{"formula": "baddeleyite (ZrO2)", "case": "(Sc_Zr–Nb_Zr) defect complex, charge +1, spin 1/2, about C1 symmetry, nucleus: Sc with 7 O at 2.12 to 2.31 Å, part of the defect, 2.2 Å from the atom with the most spin", "xc": "DD-PBE0 on HSE06 geometries", "remark": "a lower, rearranged state exists", "atomic spin population (Voronoi partitioning) [electrons]": -0.007}
{"formula": "t-HfO2:La (P42/nmc) with 6.25% La on the cation sublattice and 1.56% charge-compensating V_O on the O sublattice", "case": "clamped to the polar phase's (001) plane at -2% biaxial strain, in its own lowest orientation, one quasi-random Hf30La2O63 cell", "xc": "r2SCAN+rVV10", "remark": "this method missed its lab check; the tetragonal cell is distorted, and is tetragonal only on average", "relative energy (polar Pca2_1 film = 0) [meV per formula unit]": 32.9}
{"formula": "P on Si's site near the interface of Si2N2O on Si(001)", "case": "3.5 Å into the Si from interface 1", "xc": "HSE06", "remark": "one site in one model; shallow levels aren't counted; includes a wider rearrangement of the stack", "thermodynamically stable charge state across the entire band gap of Si [e]": 1}
{"formula": "reaction Hf(CH3)2Cp2(g) + 1/2 Si2Cl6(g) + 11/2 H2(g) → HfSi(s) + 6 C2H4(g) + 3 HCl(g)", "xc": "r2SCAN+rVV10//rev-vdW-DF2", "remark": "this method missed its lab check, putting depositions too far uphill", "ZPE-uncorrected reaction energy (electronic energies only) [eV]": 4.01, "reaction Gibbs energy at 200 °C with all gaseous species at partial pressures of 1 bar [eV]": 2.37, "reaction Gibbs energy at 300 °C with all gaseous species at partial pressures of 1 bar [eV]": 1.93, "reaction Gibbs energy at 400 °C with all gaseous species at partial pressures of 1 bar [eV]": 1.51}
{"formula": "Sc(NCO)2 + NCO dissociation channel of the isolated Sc(NCO)3 molecule", "xc": "CCSD(T)//ωB97X-D3(BJ)", "remark": "not checked against measurements", "dissociation energy at 0 K [eV]": 5.44}
{"formula": "tantalum silicide TaSi2", "sg": "P6_222", "case": "Pd_Ta defect, rich limits set by the pure elements or spontaneous vacancies, ignoring other compounds", "xc": "PBEsol on r2SCAN geometries", "remark": "not checked against measurements", "Pd impurity formation energy in the Ta-rich limit, referenced to bulk Pd [eV]": 1.81, "Pd impurity formation energy in the Si-rich limit, referenced to bulk Pd [eV]": 0.06}
{"formula": "formation of [VO(C2H4NO2)(H2O)3]⁺ from [VO(H2O)5]²⁺ and C2H4NO2⁻ with release of 2 H2O in aqueous solution", "case": "ligand, in any protonation state: glycinate", "xc": "LC-ωPBE-D3(BJ)/SMD//B3LYP-D4 with no outer waters", "remark": "the same calculation in ωB97M-V/SMD missed its lab check; the method's mean absolute error on like measurements is 10.4 log units", "lg K for complex formation at 25 °C": 20.8}
{"formula": "Si4O5N2 (amorphous)", "case": "reaction Si-N + HCl → Si-Cl + H-N of one molecule with one Si-N bond, at one 1.73 Å bond picked as typical, with the attacked Si bonded to 2 O and 2 N, and the leaving N to 3 Si at angles of 123° and 125° to the bond, in the product", "xc": "r2SCAN+rVV10", "remark": "a learned potential made the glass; the attacked bond doesn't fully break", "Bader effective charge of the Si being attacked [e]": 3.14, "net Bader charge on the departing N [e]": -1.98, "net Bader charge on the reacting molecule's Cl [e]": -0.74, "net atomic charge of the transferred H from Bader analysis [e]": 0.43}
{"formula": "Si", "sg": "Fd-3m", "case": "Ag interstitial at the Lomer dislocation, Burgers vector 1/2⟨110⟩, line along ⟨110⟩, glide plane (001), core structure: 5/7 ring, one defect per 15.4 Å of line", "xc": "HSE06 on r2SCAN geometries", "remark": "the same calculation in r2SCAN missed its lab check; the crystal between the cell's cores is strongly sheared", "dislocation binding energy for a Fermi level 0.23 eV above the valence band maximum, positive if attractive [eV]": 1.27, "dislocation binding energy for a Fermi level 0.93 eV above the valence band maximum, positive if attractive [eV]": 1.43}
{"formula": "hexagonal La2O3", "case": "(H_i–Sr_La) defect complex, charge 0, atom: Sr with 7 O at 2.35 to 2.97 Å and 1 H at 2.36 Å, part of the defect", "xc": "r2SCAN ΔSCF", "remark": "such values missed their lab check, which had only other elements", "Sr 3d core-level binding energy shift relative to substitutional Sr on the La site in charge state -1 [eV]": 0.11, "initial-state contribution to the Sr 3d core-level shift relative to substitutional Sr on the La site in charge state -1 [eV]": 0.14, "Sr 3d XPS shift due to final-state effects (referenced to strontium substituting for lanthanum in the -1 charge state) [eV]": -0.03}
{"formula": "amorphous indium zinc oxide with an atomic In:Zn ratio of 1:3", "case": "O atom (bonded to 4 Zn; 3.33 Å from the defect) at an O vacancy holding one H (charge -1; as H on metal; the missing O was bonded to 3 In and 1 Zn; nearest metals Zn at 1.8 Å, In at 1.9 Å, Zn at 2.0 Å, In at 2.8 Å and In at 3.7 Å)", "xc": "HSE06 on r2SCAN geometries", "remark": "such values missed their lab check; a learned potential made the glass; it may ionize in a larger cell; metals trap two of the electrons, and in HSE06 such forms are almost never as stable as charge +1; includes a lasting rearrangement of the glass", "¹⁷O quadrupole coupling constant (C_Q) [MHz]": -2.11}
{"formula": "single oxygen vacancy flanked by 2 N that substitute for 2 O, near the interface of amorphous Al2O3 on amorphous SiO2", "case": "0.6 Å into the amorphous Al2O3 from interface 1", "xc": "TASK", "remark": "one site in one model; includes a wider rearrangement of the stack; the same calculation in HSE06 missed its lab check", "0/-1 trap level above the valence band edge of amorphous Al2O3 [eV]": 3.49, "-1/-2 trap level above the valence band edge of amorphous Al2O3 [eV]": 4.86}
{"formula": "H diffusion along the bcc W Σ5[001](210) STGB", "xc": "PBEsol", "remark": "the same calculation in r2SCAN missed its lab check", "ΔE_sub of H relative to the most stable H state there [eV]": 0.42, "E(H_i) − E(most stable H state there) [eV]": 0.00}
{"formula": "hafnium oxide HfO2", "sg": "Pca2_1", "case": "(Ta_Hf–C_O) defect complex, charge -3, at a 4-fold site of O, C1 symmetry, local vibrational mode: the only one, mainly a stretch of Ta-C", "xc": "PBEsol at r2SCAN's lattice", "remark": "its lab check passed, but had no case like this", "vibrational frequency in the harmonic approximation [cm⁻¹]": 848}
{"formula": "β-Si3N4 (0001) surface without adsorbates", "case": "surface N atom (bonded to 2 Si, and to C of the adsorbate; 0.3 Å below the adsorbate-free surface's top heavy atom) beside reacted Pt(MeCp)Me3 (split into C9H15Pt (on N and Si) and H (on N)), coverage 0.67 per nm²", "xc": "r2SCAN+rVV10", "remark": "the surface is metastable, as it has a lower form; other products may be lower", "smallest bonded N–Si distance [Å]": 1.72, "max. N-Si bond distance [Å]": 1.73, "interatomic distance of the N-C bond (substrate to adsorbate) [Å]": 1.48}
{"formula": "tetragonal rutile SnO2", "case": "Mo_Sn defect, in its lowest form at each charge", "xc": "HSE06", "remark": "the supercell may bias an open shell's anisotropy; not checked against measurements", "slope of the defect formation energy versus biaxial strain in the (001) plane (tensile positive) for charge state 0 [meV/%]": 42, "strain coefficient of the formation energy for uniaxial stress along [100], tension positive, charge state q = 0 [meV/%]": 9}
{"formula": "amorphous In-Ga-Zn oxide (In:Ga:Zn = 3:1:2)", "case": "In atom (bonded to 6 O; 3.87 Å from the defect) at interstitial H (charge -1; as H on metal; nearest metals Zn at 1.6 Å, Zn at 1.8 Å, Zn at 3.0 Å, Zn at 3.6 Å and Ga at 3.7 Å)", "xc": "HSE06 on r2SCAN geometries", "remark": "such values missed their lab check, which had only other elements; a learned potential made the glass; usually not the lowest form at this charge; includes a lasting rearrangement of the glass", "¹¹⁵In C_Q [MHz]": 184}
{"formula": "tetragonal (P42/nmc) ZrO2 with Sc on 12.5% of the cation sites and W on 6.25% of the cation sites", "case": "stress-free, one quasi-random Zr26Sc4W2O64 cell", "xc": "PBEsol", "remark": "not checked against measurements; the tetragonal cell is distorted, and is tetragonal only on average", "⟨ε∞⟩": 5.60}
{"formula": "Mn adatom on Al(100)", "xc": "r2SCAN+rVV10", "adatom–surface-atom exchange energy [eV]": -0.298}
{"formula": "gaseous MoCl(NCMe)2", "case": "name: bis(acetonitrile)chloromolybdenum", "xc": "ωB97M-V//ωB97X-D3(BJ)", "multiplicity of the electronic ground state": 2}
{"formula": "AlHI2 on Al-terminated NiAl(100)", "xc": "detailed balance with unit sticking on RPBE//rev-vdW-DF2", "remark": "the same calculation in rev-vdW-DF2 missed its lab check on binding energies", "log10 of the thermal desorption rate constant k_des in s⁻¹ at 200 °C": -3.1, "log10 of the thermal desorption rate constant k_des in s⁻¹ at 300 °C": 0.4, "log10 of the thermal desorption rate constant k_des in s⁻¹ at 400 °C": 2.8}
{"formula": "a-Ga2O3", "case": "O atom (bonded to 3 Ga; 3.49 Å from the defect) at interstitial H (charge -1; as H on metal; nearest metals Ga at 1.6 Å, Ga at 2.3 Å, Ga at 3.0 Å, Ga at 3.1 Å and Ga at 3.2 Å)", "xc": "LAK on r2SCAN geometries", "remark": "such values missed their lab check; a learned potential made the glass; usually not the lowest form at this charge", "¹⁷O quadrupole coupling constant (C_Q) [MHz]": 2.21}
{"formula": "the reaction H2O* → OH* + H* on Ir(111) precovered with 1.9 hfac per nm²", "case": "1.61 nm² cell, hfac: hexafluoroacetylacetonate", "xc": "harmonic transition-state theory on r2SCAN+rVV10//rev-vdW-DF2", "remark": "the same calculation in rev-vdW-DF2 missed its lab check on clean surfaces' barriers; the layer rearranges into a higher form than its reference, and a lower one may exist; any barrier to entering the layer is left out", "log10(reaction probability per collision from the gas) at 300 °C, site blocking by the layer ignored": -2.5}
{"formula": "P on Ge's site with added H near the interface of pseudomorphic Si0.5Ge0.5 on Si(001)", "case": "3.5 Å into the Si0.5Ge0.5 from interface 1", "xc": "HISS", "remark": "one site in one model; the passivant doesn't stay bonded at the defect; not checked against measurements", "E_bind(H) (relative to the isolated atom, εF at the VBM of Si0.5Ge0.5, positive if exothermic) [eV]": 0.66, "energy cost of removing the bound H as a free atom with EF at mid-gap of Si0.5Ge0.5 [eV]": 1.15, "hydrogen binding energy referenced to the isolated atom in the n-type limit (Fermi energy at the CBM of Si0.5Ge0.5, positive if favorable) [eV]": 1.64}
{"formula": "AlN", "sg": "P63mc", "case": "Ca on Al's site at the threading screw (c-type) dislocation, Burgers vector [0001], line along [0001], lowest core structure found, one defect per 10.0 Å of line", "xc": "r2SCAN", "shortest interatomic distance to Ca at the core in charge state -1 [Å]": 2.42, "Loewdin partial charge of the calcium atom at the dislocation core, for overall defect charge -1 [e]": 1.83, "lowest-energy site to core center distance (q = -1) [Å]": 1.7, "ΔV/V (Voronoi) of its most favorable site in the clean core (q = -1) [%]": 18.8}
{"formula": "amorphous gallium zinc oxide with an atomic Ga:Zn ratio of 1:5", "case": "O atom (neighbours Zn at 1.84 Å (which has 4 O), Zn at 1.98 Å (4 O), Zn at 1.99 Å (4 O), Zn at 2.09 Å (4 O)), defect-free, quenched sample 5", "xc": "r2SCAN ΔSCF", "remark": "not checked against measurements; a learned potential made the glass", "XPS chemical shift ΔEb of the O 1s level relative to its mean in the defect-free film [eV]": -0.13}
{"formula": "breaking of the Si-O bond of SiF2-O by H3PO4 under aqueous conditions in strained SiO2 modeled as the cyclic cluster SiF2O(SiH2O)", "case": "3 further explicit waters, etchant at 1 mol/L, associative path", "xc": "LC-ωPBE-D3(BJ)/SMD//B3LYP-D4", "remark": "this method missed its lab check", "Gibbs free energy of activation ΔG‡ at 25 °C for the greatest climb from the reactants or any previously reached minimum [kJ mol⁻¹]": 45.8, "base-10 logarithm of the per-bond Eyring rate in s⁻¹ at 25 °C and an etchant concentration of 1 mol L⁻¹": 4.8}
{"formula": "rutile GeO2", "case": "Fe_Ge defect, charge 0, spin 1, about D2h symmetry, nucleus: Ge with 6 O at 1.87 to 1.91 Å, 2.86 Å from the atom with the most spin, mean of 2 alike", "xc": "PBEsol on HSE06 geometries", "remark": "the isotropic part lacks core polarization", "a_iso(⁷³Ge) [MHz]": 4.54, "⁷³Ge anisotropic hf coupling A_aniso (A∥ = A_iso + 2A_aniso) [MHz]": -0.09}
{"formula": "W2N", "sg": "I41/amd", "case": "Ni on W's site", "xc": "r2SCAN", "remark": "not checked against measurements; the host's order may not be its lowest; the ideal crystal is unstable in this method", "solution energy of Ni relative to bulk Ni and bulk W [eV]": 0.16}
{"formula": "the gas-phase dissociation SiCl3(NHtBu) → SiCl3 + NHtBu", "xc": "CCSD(T)//ωB97X-D3(BJ)", "remark": "not checked against measurements", "dissociation energy at 0 K [eV]": 4.55}
{"formula": "a free-standing (111) film of 6 cation layers cut from monoclinic (P21/c) ZrO2", "case": "bare, doped with 1 Al for Zr and 1 interstitial H per 49 Å² cell, dopants in the outermost cation layer", "xc": "r2SCAN on r2SCAN+rVV10 geometries", "remark": "not checked against measurements; includes a lasting rearrangement of the host", "E_sol (from α-Al2O3 and H2O, releasing m-ZrO2) [eV per Al]": 0.071, "change in vacuum-level offset upon doping (face nearer the dopants minus far face) [eV]": -0.40}
{"formula": "gallium arsenide GaAs", "case": "C_i defect, neutral, 2 unpaired electrons, 1e20 defects/cm³, 300 K, relaxation-time approximation", "xc": "PBEsol (partly with r2SCAN force constants) + T-matrix and Boltzmann transport", "remark": "the same calculation in r2SCAN missed its lab check; leaves out scattering by the defect's spin or reorientation; from a small supercell, whose images affect the defect strongly", "phonon frequency at 50% cumulative lattice thermal conductivity [THz]": 1.2, "mean free path below which phonons carry 50% of the heat [nm]": 170}